ordered W0.5Mo0.5Te2 in #31, sheet, thickness 1 layer
functional: PBE+D3(BJ)
mean density of states in a window of roughly ±0.2 eV centred on EF: 0.193 states/eV per atom

D019 Mg0.25Cd0.75, (0001) surface, film thickness 10.1 Å
functional: PBE
remark: doubtful
mean density of states in a window of roughly ±0.2 eV centred on EF: 0.292 states/eV per atom

titanium tin selenide (TiSnSe4) in #10, sheet, thickness of 4 layers
functional: r2SCAN
mean density of states in a window of roughly ±0.2 eV centred on EF: 0.273 states/eV per atom

Fe2Ni, (10-10) film, about 10 Å thick ({211} on the underlying cubic axes), with Ru for the outermost Fe
functional: AM05
mean density of states in a window of roughly ±0.2 eV centred on EF: 1.365 states/eV per atom
spin polarization near the Fermi level: -22.14 %
highest spin moment of any atom: 2.560 μB

Fe-Ni compound Fe3Ni2 in #12, (110) surface, film thickness 11.2 Å
functional: PBE
mean density of states in a window of roughly ±0.2 eV centred on EF: 0.919 states/eV per atom
spin polarization near the Fermi level: -52.43 %
highest spin moment of any atom: 2.894 μB

Li2Ag in R3m, (11-20) surface, 7.4 Å film
functional: PBEsol
mean density of states in a window of roughly ±0.2 eV centred on EF: 0.438 states/eV per atom

Ca-Au-Pb compound Ca2Au2Pb in #127, (100) surface, film thickness 7.8 Å
functional: PBE+D3(BJ)
remark: doubtful
mean density of states in a window of roughly ±0.2 eV centred on EF: 0.566 states/eV per atom

Heusler GeLiPd2 in #225
functional: WC
mean density of states in a window of roughly ±0.2 eV centred on EF: 0.453 states/eV per atom
average Fermi velocity: 7.079 10⁵ m/s

Pd in Fm-3m, (110) surface, 4.2 Å film
functional: revPBE
mean density of states in a window of roughly ±0.2 eV centred on EF: 2.637 states/eV per atom

Ru-Fe compound RuFe2 in #69, (001) surface, film thickness 12.4 Å
functional: PBE
mean density of states in a window of roughly ±0.2 eV centred on EF: 1.217 states/eV per atom
spin polarization near the Fermi level: 5.07 %
highest spin moment of any atom: 2.802 μB

Mn-Co compound MnCo3 in #47, (110) surface, film thickness 6.1 Å
functional: PBE
remark: doubtful
mean density of states in a window of roughly ±0.2 eV centred on EF: 1.211 states/eV per atom

hcp Fe in P63/mmc, (0001) surface, 5.8 Å film
functional: LDA (VWN)
remark: doubtful
mean density of states in a window of roughly ±0.2 eV centred on EF: 1.255 states/eV per atom

CsFe2As2 in I4/mmm, (101) surface, 3.6 Å film
functional: PBEsol
mean density of states in a window of roughly ±0.2 eV centred on EF: 0.696 states/eV per atom
spin polarization near the Fermi level: -69.95 %
highest spin moment of any atom: 2.063 μB

NbS2Se2W in #8
functional: PBE+D3(BJ)
mean density of states in a window of roughly ±0.2 eV centred on EF: 0.495 states/eV per atom

C54 titanium disilicide, (001) surface, film thickness 8.6 Å
functional: PBEsol
mean density of states in a window of roughly ±0.2 eV centred on EF: 0.765 states/eV per atom

yttrium indium nitride (YInN2) in #123, (110) surface, film thickness 4.8 Å
functional: PBE
mean density of states in a window of roughly ±0.2 eV centred on EF: 0.097 states/eV per atom

ScNbSi4 in F222, (110) surface, 4.2 Å film
functional: PBEsol
mean density of states in a window of roughly ±0.2 eV centred on EF: 0.615 states/eV per atom

silver in #166, (11-20) surface, film thickness 7.2 Å
functional: r2SCAN
mean density of states in a window of roughly ±0.2 eV centred on EF: 0.230 states/eV per atom

ordered TiSi0.5Ge0.5, (010) film, ca. 7 Å thick, in the ordered crystal's own setting, outermost Ge sites occupied by Pt
functional: r2SCAN
remark: doubtful
mean density of states in a window of roughly ±0.2 eV centred on EF: 0.748 states/eV per atom

MnFeB8 in P2/m, (110) surface, 7.5 Å film
functional: r2SCAN
mean density of states in a window of roughly ±0.2 eV centred on EF: 0.218 states/eV per atom
spin polarization near the Fermi level: 1.35 %
highest spin moment of any atom: 0.882 μB

C2Nb4PS in #187
functional: PBE
mean density of states in a window of roughly ±0.2 eV centred on EF: 0.426 states/eV per atom
Voigt–Reuss–Hill shear modulus: 113.5 GPa
E_VRH: 288.0 GPa
elastic stiffness coefficient c11: 333.6 GPa
elastic stiffness coefficient c12: 100.9 GPa
elastic stiffness coefficient c13: 167.2 GPa

NiSi, (100) film, about 8 Å thick, with Al for the outermost Si
functional: LDA
mean density of states in a window of roughly ±0.2 eV centred on EF: 0.538 states/eV per atom

Zn-Al compound ZnAl2 in #164, (10-10) surface, film thickness 14.5 Å
functional: r2SCAN+D4
mean density of states in a window of roughly ±0.2 eV centred on EF: 0.305 states/eV per atom

PtNiAl3 in P3m1, (11-20) surface, 8.3 Å film
functional: LDA
mean density of states in a window of roughly ±0.2 eV centred on EF: 0.346 states/eV per atom

rock-salt HfN in Fm-3m, (001) surface, 6.8 Å film
functional: LDA
mean density of states in a window of roughly ±0.2 eV centred on EF: 0.340 states/eV per atom

D022 NbNi3, (100) surface, film thickness 5.5 Å
functional: PBEsol
mean density of states in a window of roughly ±0.2 eV centred on EF: 1.209 states/eV per atom

calcium palladium germanide (CaPd2Ge2) in #139
functional: PBE
mean density of states in a window of roughly ±0.2 eV centred on EF: 0.544 states/eV per atom

titanium molybdenum nitride (TiMoN2) in #164, (10-10) surface, film thickness 4.9 Å
functional: revPBE
mean density of states in a window of roughly ±0.2 eV centred on EF: 0.560 states/eV per atom

C54 titanium digermanide in #70
functional: LDA
mean density of states in a window of roughly ±0.2 eV centred on EF: 0.373 states/eV per atom

Co-Pd-Ni compound CoPdNi2 in #12, (010) surface, film thickness 7.8 Å
functional: PBE
mean density of states in a window of roughly ±0.2 eV centred on EF: 1.367 states/eV per atom
spin polarization near the Fermi level: -82.15 %
highest spin moment of any atom: 2.040 μB

Zr-Ta-Mo compound ZrTaMo in #65, (010) surface, film thickness 6.9 Å
functional: RPBE
mean density of states in a window of roughly ±0.2 eV centred on EF: 1.533 states/eV per atom

rocksalt niobium carbide, (001) surface, film thickness 4.4 Å
functional: PBE
mean density of states in a window of roughly ±0.2 eV centred on EF: 0.360 states/eV per atom